Computed values

compound	symmetry	theory	remark	energy relative to the composition-weighted average of K₂Pt₃Te₄ and K₂Pd₃Te₄ in their Fmmm forms [meV per atom]
K₂Pd₂PtTe₄	C2/m	r2SCAN	doubtful: the cell and its end members may not have kept one structure	-2.087